Computed values

Q: What does HSE06 give for vanadium (V, which isn't a vacancy) on Si's site in diamond cubic Si (Fd-3m) (charge 0, spin 1/2, about D2d symmetry, nucleus: Si with 4 Si at 2.35 to 2.36 Å, 5.98 Å from the atom with the most spin, mean of 8 alike) (remark: the ground state is unsure; sensitive to the k-mesh; the isotropic part lacks core polarization)?
A: The ²⁹Si Fermi contact term is 5.23 MHz and the b(²⁹Si) (A∥ = a + 2b) is 1.01 MHz.